Calculated properties

HSE06//r2SCAN+rVV10 predicts that the reaction H(surface) + 1/2 F2(g) → F(surface) + 1/2 H2(g) on Si0.5Ge0.5(100)-(2×1) with one H on each dimer atom, after exchanging 6.5 H per nm² for F (cell area 1.23 nm²) (remark: r2SCAN+rVV10 missed its lab check on metals; a rebuilt layer, which a real surface needn't reach; one random arrangement of the alloy) has a cumulative average reaction energy up to this coverage, starting from zero of -3.50 eV.

RPBE//r2SCAN+rVV10 predicts that the reaction OH(surface) + HF(g) → F(surface) + H2O(g) on F-substituted, OH-terminated amorphous SiO2 (rearranged, 1.4 OH nm⁻² replaced) (cell area 1.45 nm²) (remark: not checked against measurements; one patch of a glass that a learned potential made) has a cumulative average reaction energy up to this coverage, starting from zero of -0.40 eV and a mean reaction energy between 0.7 nm⁻² and this coverage of -0.41 eV.

RPBE//r2SCAN+rVV10 gives the reaction OH(surface) + 1/2 F2(g) → F(surface) + 1/2 O2(g) + 1/2 H2(g) on F-substituted a-HfO2, 3.3 of the initial 6.7 OH per nm² exchanged for F (cell area 1.20 nm²) (remark: not checked against measurements; a rebuilt layer, which a real surface needn't reach; one patch of a glass that a learned potential made) a cumulative average reaction energy up to this coverage, starting from zero of -0.96 eV.

rev-vdW-DF2//r2SCAN+rVV10 predicts that the reaction H(surface) + HCl(g) → Cl(surface) + H2(g) on Si(110), with one H on each top Si atom, after replacing 9.6 H per nm² by Cl (1.25 nm² cell) (remark: r2SCAN+rVV10 missed its lab check on metals) has a cumulative average reaction energy up to this coverage, starting from zero of -0.61 eV and a mean reaction energy between 7.2 nm⁻² and this coverage of -0.32 eV.

RPBE//r2SCAN+rVV10 predicts that the reaction 1/2 H2(g) → H(surface) on H-covered Ge(100) at 3.1 H atoms/nm², starting from the clean p(2×2) buckled-dimer surface (cell area 1.28 nm²) (remark: r2SCAN+rVV10 missed its lab check on metals) has a cumulative average reaction energy up to this coverage, starting from zero of -0.35 eV and a mean reaction energy between 1.6 nm⁻² and this coverage of -0.35 eV.

RPBE//r2SCAN+rVV10 gives the reaction 1/2 H2(g) → H(surface) on clean TiN(100) surface after uptake of 5.6 H atoms/nm² (cell area 0.71 nm²) (remark: not checked against measurements; a rebuilt layer, which a real surface needn't reach) a cumulative average reaction energy up to this coverage, starting from zero of 0.22 eV and a mean reaction energy between 2.8 nm⁻² and this coverage of 0.06 eV.

r2SCAN+rVV10 gives the reaction O(surface) + 2 HBr(g) → 2 Br(surface) + H2O(g) on initially bare m-ZrO2(-111) at an oxygen replacement density of 1.5 nm⁻², with 2 Br taking the place of each O (cell area 1.33 nm²) (remark: not checked against measurements) a cumulative average reaction energy up to this coverage, starting from zero of -2.41 eV and a mean reaction energy between 0.8 nm⁻² and this coverage of -2.28 eV.

rev-vdW-DF2//r2SCAN+rVV10 gives the reaction HF(g) → HF(surface, split or whole) on hydroxylated bixbyite In2O3(111) (3.4 bridging OH/nm²) after adsorption of 2.3 HF/nm² (cell area 1.78 nm²) (remark: not checked against measurements; a rebuilt layer, which a real surface needn't reach) a cumulative average reaction energy up to this coverage, starting from zero of -1.32 eV and a mean reaction energy between 1.1 nm⁻² and this coverage of -1.28 eV.

HSE06//r2SCAN+rVV10 predicts that the reaction OH(surface) + 1/2 Cl2(g) → Cl(surface) + 1/2 O2(g) + 1/2 H2(g) on chlorine-exchanged hydroxylated α-Al2O3(0001) (15.3 bridging OH nm⁻², 15.3 nm⁻² of them replaced by Cl) (cell area 1.37 nm²) (remark: not checked against measurements; a rebuilt layer, which a real surface needn't reach) has a cumulative average reaction energy up to this coverage, starting from zero of 2.12 eV.

RPBE//r2SCAN+rVV10 predicts that the reaction 1/2 F2(g) → F(surface) on initially bare InP(110), after adsorbing 20.4 F per nm² (1.47 nm² cell) (remark: r2SCAN+rVV10 missed its lab check on metals; a rebuilt layer, which a real surface needn't reach) has a cumulative average reaction energy up to this coverage, starting from zero of -3.01 eV and a mean reaction energy between 16.3 nm⁻² and this coverage of -2.91 eV.

r2SCAN+rVV10 predicts that the reaction N(surface) + 3 HF(g) → 3 F(surface) + NH3(g) on rearranged form of amorphous Si3N4 with F and NH, after replacing 3.4 N per nm² by 3 F each (cell area 1.16 nm²) (remark: not checked against measurements; a rebuilt layer, which a real surface needn't reach; its edge-sharing tetrahedra may be unusually reactive; one patch of a glass that a learned potential made) has a cumulative average reaction energy up to this coverage, starting from zero of -3.93 eV and a mean reaction energy between 2.6 nm⁻² and this coverage of -2.86 eV.

r2SCAN+rVV10 gives the reaction H(g) → H(surface) on initially clean Cu(100) after adsorption of 23.7 H atoms per nm² (cell area 1.01 nm²) (remark: this method missed its lab check; a rebuilt layer, which a real surface needn't reach) a cumulative average reaction energy up to this coverage, starting from zero of -2.39 eV.